First-principles data

With LDA, we obtain for ordered Hf$_{0.5}$Zr$_{0.5}$O$_{2}$ (P4/nmm, No. 129) a theoretical band gap E$_{g}$ of 3.4 eV.
Calculations on Ni$_{2}$ZrSi$_{2}$ (I4/mmm, No. 139) (shear strain of +4.5% between the [100] and [001] directions) with LDA yield a theoretical band gap E$_{g}$ of 0.0 eV.
Calculations on Ga4NP2As (P3m1) with WC yield a theoretical band gap E$_{g}$ of 0.0 eV.
With rMS-RPBEl, we obtain for PtFe$_{3}$Hf$_{4}$ (Pmmm, No. 47) (FM state) a theoretical band gap E$_{g}$ of 0.0 eV.
With PBEsol, we obtain for SbVO4 (Cmc21) (on the lattice of SbNbO4) a theoretical band gap E$_{g}$ of 2.0 eV.
Calculations on Ni$_{4}$PtCo$_{2}$Mn (P4/mmm, No. 123) with vdW-DF-cx yield a theoretical band gap E$_{g}$ of 0.0 eV.
With optB88-vdW, we obtain for CuNb$_{6}$AsP (P$\bar{6}$, No. 174) ((0001) in-plane biaxial strain of +1.2%) a theoretical band gap E$_{g}$ of 0.0 eV.
Calculations on BeMn3Te4 (P-4m2) with r2SCAN (remark: not the ground state) yield a theoretical band gap E$_{g}$ of 0.6 eV.
Calculations on MoSrO$_{3}$ (Imma, No. 74) ((001) in-plane biaxial strain of -0.8%) with HSE06 (remark: doubtful) yield a theoretical band gap E$_{g}$ of 0.0 eV.
With r2SCAN, we obtain for Zr2Ti4GeAs2 (Amm2) (+1% biaxial strain in the (001) plane) a theoretical band gap E$_{g}$ of 0.0 eV.
Calculations on BaV4O6 (P4/mmm) with PBEsol yield a theoretical band gap E$_{g}$ of 0.0 eV.
Calculations on Cu2GeSb2 (I-42d) with PBEsol yield a theoretical band gap E$_{g}$ of 0.0 eV.